DFT results

When a surface Al atom (bonded to 6 Ni and 3 Al, and to Cl of the adsorbate; 0.1 Å above the adsorbate-free surface's top heavy atom; one of 4 alike) beside intact adsorbed HfCl4 on NiAl(110) (clean surface) (coverage = 1.08/nm2) is calculated with r2SCAN on r2SCAN+rVV10 geometries, the Bader charge of Al (ground state) is 1.67 e and the Bader charge of Al (with the core hole, counting its charge) is 0.13 e.
When a surface Al atom (bonded to F and 3 O, and to Cl of the adsorbate; 1.6 Å below the adsorbate-free surface's top heavy atom) beside intact adsorbed AlMe2Cl on amorphous Al2O3 with 7.2 F per nm² (coverage 0.90 per nm²) is calculated with r2SCAN on r2SCAN+rVV10 geometries (remark: one small patch, and a learned potential made the glass; the surface is metastable, as it has a lower form; a bond of the surface opens), the Bader charge of Al (ground state) is 2.51 e and the Bader charge of Al (with the core hole, counting its charge) is 2.90 e.